| compound | symmetry | system | theory | remark | result |
|---|---|---|---|---|---|
| titanium trialuminide | I4/mmm, #139 | Ta incorporated on the Al sublattice, most favorable crystallographically distinct site | RPBE on r2SCAN geometries | not checked against measurements | Ta impurity formation energy, referenced to bulk Ta and bulk Al 0.67 eV |
| electron-impact fragmentation of HCOOH gas into a rearranged O2CH⁺ cation and the atomic anion H⁻ | - | parent molecule: formic acid | r2SCAN-D4//ωB97X-D3(BJ) | not checked against measurements | thermochemical threshold Eth(0 K) 11.51 eV |